{"formula": "trigonal ordered W0.5Mo0.5S0.5Te1.5", "sg": "P3m1", "case": "vanadium replacing Mo, site fraction 1/4", "xc": "rev-vdW-DF2", "remark": "doubtful: the moment doesn't fit the electron count, so bands are partly filled on this k-mesh", "net spin magnetic moment per cell [Bohr magnetons]": 0.655, "maximum atom-resolved spin moment [Bohr magnetons]": 0.148}
{"formula": "tetragonal NbPdY", "sg": "I4mm", "xc": "PBEsol", "formation energy from the elements [eV/atom]": -0.18}
{"formula": "Co2Cu", "sg": "I4/mmm", "case": "(100) surface, 5.1 Å film", "xc": "MEAM (force field)", "surface formation energy [J/m^2]": 2.04}
{"formula": "ilmenite-type zinc metatitanate", "case": "Bi(Ti), site fraction 1/8", "xc": "LDA", "net spin magnetic moment per cell [Bohr magnetons]": 0.999, "maximum atom-resolved spin moment [Bohr magnetons]": 0.188}
{"formula": "TiNbO4", "sg": "P-421m", "case": "neutral Ti-on-Nb antisite, 24-atom cell", "xc": "r²SCAN", "net spin magnetic moment per cell [Bohr magnetons]": 2.996, "maximum atom-resolved spin moment [Bohr magnetons]": 0.507}
{"formula": "HfZrSi2", "case": "(010) film, about 11 Å thick (on the ordered crystal's own axes), with Ti for the outermost Zr", "xc": "PBE", "⟨dNN⟩ [Å]": 2.561, "distance between the outermost atomic planes [Å]": 9.467, "nearest-neighbor distance between a substituted site and the rest of the film [Å]": 2.516}
{"formula": "AlFe2Co3", "sg": "P-3m1", "xc": "EAM (force field)", "V/N [A^3/atom]": 11.9}
{"formula": "ordered Ge0.5Si0.5CrSe3", "case": "V(Cr)× in a sheet, simulation box of 30 atoms", "xc": "PBE", "remark": "doubtful: the moment doesn't fit the electron count, so bands are partly filled on this k-mesh", "net spin magnetic moment per cell [Bohr magnetons]": 13, "maximum atom-resolved spin moment [Bohr magnetons]": 2.820}